Nb_5 adsorbed on TMS-functionalized α-cristobalite SiO$_{2}$(101) (2.4 O-TMS and 2.4 OH groups per nm²); r2SCAN+rVV10 (remark: this method missed its lab check; reactions weren't searched for, so a lower one may exist); energy of the configuration with broken surface bonds relative to the lowest-energy intact one: -3.35 eV
Ni_6 cluster on TiN(111) with F at 100% of the next-layer N sites; r2SCAN+rVV10 (remark: an idealized termination; this method missed its lab check; reactions weren't searched for, so a lower one may exist); energy of the configuration with broken surface bonds relative to the lowest-energy intact one: -1.22 eV
cluster of 2 niobium atoms on hydroxylated monoclinic HfO$_{2}$($\bar{1}$11) with 2.3 terminal OH per nm² and 2.3 bridging OH per nm²; r2SCAN+rVV10 (remark: this method missed its lab check; reactions weren't searched for, so a lower one may exist); energy of the configuration with broken surface bonds relative to the lowest-energy intact one: -0.35 eV
a 5-atom Ir cluster on Si(111), with one CH3 on each top Si atom; r2SCAN+rVV10 (remark: this method missed its lab check; reactions weren't searched for, so a lower one may exist); energy of the configuration with broken surface bonds relative to the lowest-energy intact one: -14.59 eV
a 5-atom Cu cluster on bare Ge(100), with buckled dimers (p(2×2)); r2SCAN+rVV10 (remark: this method missed its lab check; reactions weren't searched for, so a lower one may exist); energy of the configuration with broken surface bonds relative to the lowest-energy intact one: -0.82 eV
Rh3 on θ-TaN(0001) terminated by a full NH layer in place of the next N; GGA-PBEsol (remark: an idealized termination; the same calculation in r2SCAN+rVV10 missed its lab check; reactions weren't searched for, so a lower one may exist); energy of the configuration with broken surface bonds relative to the lowest-energy intact one: 1.53 eV
cobalt cluster (n = 3) on a bare IrO$_{2}$(110) substrate; r2SCAN+rVV10 (remark: the thin slab distorts; this method missed its lab check; reactions weren't searched for, so a lower one may exist); energy of the configuration with broken surface bonds relative to the lowest-energy intact one: -0.10 eV